{"compound": "GaAlN2 (gallium aluminum nitride)", "space_group": "P3m1", "method": "GW (G0W0 from PBEsol)", "calculated Eg [eV]": 4.08}
{"compound": "wurtzite LiCl", "system": "-2.4% biaxial strain in the (0001) plane", "method": "DFT (PBEsol)", "calculated Eg (direct) [eV]": 5.954, "expt.": "unstrained LiCl (Fm-3m): band gap 9.33 eV"}